MACE-MPA-0 (machine-learned potential) run on Y2CrMnO6 [P-6m2], +2.4% biaxial strain in the (10-10) plane finished: energy relative to the unstrained structure = 9.450 meV atom⁻¹, avg. in-plane stress (+ = tension) = 4.738 GPa
PET-OMat-S+D3(BJ) (machine-learned potential) run on Mo2SSe3 [P-3m1], +0.8% biaxial strain in the (0001) plane finished: energy relative to the unstrained structure = 1.706 meV atom⁻¹, avg. in-plane stress (+ = tension) = 1.756 GPa
PBE run on In2Ga3As5 [R3m], +2% biaxial strain in the (0001) plane, other dimensions held finished: energy relative to the unstrained structure = 7.874 meV atom⁻¹, avg. in-plane stress (+ = tension) = 2.394 GPa
SevenNet-l3i5 (machine-learned potential) run on NiAl6 [R-3m], -3.6% biaxial strain in the (0001) plane finished: energy relative to the unstrained structure = 19.71 meV atom⁻¹, avg. in-plane stress (+ = tension) = -6.747 GPa
PBEsol run on GaAlP2 [P-4m2], +2.4% biaxial strain in the (110) plane finished: energy relative to the unstrained structure = 9.033 meV atom⁻¹, avg. in-plane stress (+ = tension) = 2.961 GPa
r2SCAN+rVV10 run on W3MoO12 [P4], -1% biaxial strain in the (001) plane finished: energy relative to the unstrained structure = 1.801 meV atom⁻¹, avg. in-plane stress (+ = tension) = -2.259 GPa
PET-OMAD-S (machine-learned potential) run on HfZr2CN2 [P3m1], -2.4% uniaxial strain along [0001] finished: energy relative to the unstrained structure = 6.681 meV atom⁻¹, uniaxial tensile stress (negative in compression) = -7.359 GPa
MACE-MPA-0 (machine-learned potential) run on FeNiCdZn [Pmm2], -1.2% biaxial strain in the (001) plane finished: energy relative to the unstrained structure = 1.975 meV atom⁻¹, avg. in-plane stress (+ = tension) = -1.830 GPa
PBE run on Sn3GeSi2N8 [Pm], +1.5% biaxial strain in the (001) plane finished: energy relative to the unstrained structure = 3.756 meV atom⁻¹, avg. in-plane stress (+ = tension) = 3.007 GPa
WC run on Hf2SnSiO8 [P-1], +1% biaxial strain in the (010) plane (remark: doubtful: it includes the strain energy of another functional's geometry) finished: energy relative to the unstrained structure = 2.489 meV atom⁻¹
PET-OMat-S (machine-learned potential) run on TiN, +1% uniaxial strain along [001] finished: energy relative to the unstrained structure = 1.284 meV atom⁻¹, uniaxial tensile stress (negative in compression) = 4.241 GPa
PBEsol run on Zr3Sc [Pm-3m], +3.38% shear strain between [110] and [001] (remark: doubtful: it includes the strain energy of another functional's geometry) finished: energy relative to the unstrained structure = 3.533 meV atom⁻¹
Stillinger-Weber (force field) run on Cd2SeTe [P-4m2], +3% biaxial strain in the (001) plane, other dimensions held finished: energy relative to the unstrained structure = 17.73 meV atom⁻¹, avg. in-plane stress (+ = tension) = 2.921 GPa
MACE-MPA-0 (machine-learned potential) run on SnSi2O6 [C222], +1.6% biaxial strain in the (001) plane finished: energy relative to the unstrained structure = 2.435 meV atom⁻¹, avg. in-plane stress (+ = tension) = 1.499 GPa
GFN1-xTB (tight binding) run on Ti3CN2 [P-3m1], +1.6% biaxial strain in the (0001) plane, other dimensions held finished: energy relative to the unstrained structure = 9.427 meV atom⁻¹, avg. in-plane stress (+ = tension) = 8.456 GPa
PET-OMAD-S (machine-learned potential) run on galena (PbS), +4.5% uniaxial strain along [110] finished: energy relative to the unstrained structure = 7.057 meV atom⁻¹, uniaxial tensile stress (negative in compression) = 2.018 GPa